Rb$_{6}$Pb$_{6}$Ti$_{4}$Si$_{2}$O$_{21}$ (space group P$\bar{3}$1m) / r2SCAN / incompressibility: 40 GPa
TaGa (space group Cmcm) / RPA on RPBE's orbitals, for r²SCAN's lowest face / RPA surface energy: 1.99 J/m2
Zr$_{2}$SiAsS$_{2}$ (space group P$\bar{4}$m2) / r2SCAN / formation energy per atom: -1.32 eV atom⁻¹
L12 ZrIr$_{3}$ / r2SCAN / average energy of a set of vacancies: 2.98 eV